r2SCAN meta-GGA run on Y2ScInN4 in Pmmm, on the lattice of Y2ScGaN4 finished: me* = 0.28 m0
DFT (PBEsol) run on ordered In0.125Al0.875As0.875P0.125 in Cm, biaxially strained by +3% in the (100) plane (remark: doubtful) finished: me* = 0.09 m0
DFT (PBEsol) run on ordered CsAl0.5Ga0.5C2O6 in P-1 finished: me* = 1.33 m0
HSE06 hybrid DFT run on Zn5PbS5Se in P3m1, cell parameters taken from HgZn5S5Se finished: me* = 1.00 m0